Computed values

r2SCAN+rVV10 run on amorphous Al2O3 with 7.2 OH per nm², reaction Si(nPr)Cl3 → Si(nPr)Cl2* + Cl* (Si(nPr)Cl3 = trichloro(propyl)silane), 1.11 nm² cell (remark: not checked against measurements; one patch of a glass that a learned potential made; the slab has a lower form) finished: reaction energy (from the separated reactants to the adsorbed products) = -0.48 eV